DFT results

Calculations on Sc4PtCu3 (space group R-3m) with r2SCAN yield a bulk modulus of 108 GPa.
With r2SCAN, we obtain for Pd13Cu2 (space group P-1) a nearest-neighbour Pd–Cu distance of 2.68 Å and a distance between nearest palladium atoms of 2.69 Å.
With r2SCAN, we obtain for Hf4AuGeN2 (space group P-6m2) a Hf 5d PDOS at EF (states/eV/Hf atom) of 0.43, an Au 5d PDOS at EF (states/eV/Au atom) of 0.10, a Ge 4s PDOS at EF (states/eV/Ge atom) of 0.036, a Ge 4p PDOS at EF (states/eV/Ge atom) of 0.35 and a N 2p PDOS at EF (states/eV/N atom) of 0.077.
With r2SCAN, we obtain for La2MgAlO6 (space group R-3) a L* of 26, an a* of 4, a CIE 1976 b* coordinate of -11 and a CIELAB chroma C* of 11.